Calculations on the 119Sn nuclear gamma resonance (NGR) spectrum of intermetallic La3Sn2 [P4/mbm] with DFT-r2SCAN yield a Sn isomer shift δ (vs. CaSnO3 or SnO2) of 1.90 mm/s. With DFT-r2SCAN, we obtain for the 119Sn nuclear gamma resonance (NGR) spectrum of intermetallic Sr2AgSn [P4/mmm] a Sn isomer shift δ (vs. CaSnO3 or SnO2) of 2.23 mm/s, a Mössbauer quadrupole splitting of tin of 1.72 mm/s, a principal EFG component Vzz at the Sn site of -20.8 ×10²¹ V/m² and an asymmetry parameter η of the Sn EFG tensor of 0.00.